(010)-oriented 180° domain boundary in polar orthorhombic HfO$_2$, space group Pca2_1, with polar layers in register and the tetragonal pattern intact, strained -3% biaxially in the plane normal to the polar axis
functional: LDA on r2SCAN+rVV10 geometries
remark: not checked against measurements; may be far too low, as this method favours a form midway through the step
domain-wall migration barrier for a one-step shift of the whole wall, with O staying in its cation tetrahedron: 1.7 mJ/m²